Calculated properties

Q: What does HSE give for Ag2Cs3I7 (I4/mmm, #139)?
A: The calculated E_g^SOC is 0.00 eV.

Task: estimate the r2SCAN+rVV10 result for CeK2Se4Tl (P2/m, #10).
Answer: calculated E_g^SOC 0.00 eV

Task: estimate the HSE result for Sn5GeSe6 (C2/m).
Answer: calculated E_g^SOC 0.14 eV

Q: What does HSE give for ordered Ga0.875Al0.125P (F-43m, #216)?
A: The calculated E_g^SOC is 2.23 eV.

Q: What does r²SCAN give for CrFePt6 (P4/mmm, #123)?
A: The calculated E_g^SOC is 0.00 eV.

Q: What does r²SCAN give for YbAl2Si2O8 (P-3c1)?
A: The calculated E_g^SOC is 0.00 eV.

Q: What does r²SCAN give for Ac2WMoN6 (P4mm)?
A: The calculated E_g^SOC is 0.00 eV.

Q: What does r2SCAN+U give for BSCCO-2223 (Bi2Ca2Cu3O10Sr2)?
A: The calculated E_g^SOC is 0.00 eV.

Task: estimate the r²SCAN result for HfN4TaY2 (P2/m, #10).
Answer: calculated E_g^SOC 0.00 eV

Q: What does HSE give for InRh3S2Sn (R-3m, #166)?
A: The calculated E_g^SOC is 0.00 eV.

Task: estimate the HSE result for In7GaP8 (F-43m).
Answer: calculated E_g^SOC 1.38 eV

Task: estimate the r²SCAN result for Al3Au2Mg2 (C2/m, #12).
Answer: calculated E_g^SOC 0.00 eV

Q: What does r²SCAN give for Bi2Li3Sm (P-3m1, #164) (remark: 4f levels left out)?
A: The calculated E_g^SOC is 0.00 eV.

Q: What does r2SCAN+rVV10 give for AgCa2Sb2 (C2/m, #12)?
A: The calculated E_g^SOC is 0.00 eV.

Q: What does r²SCAN give for Fe2Sn13 (P-1, #2)?
A: The calculated E_g^SOC is 0.00 eV.

Task: estimate the r²SCAN result for As4HfNi3PdTi2 (Pm, #6).
Answer: calculated E_g^SOC 0.00 eV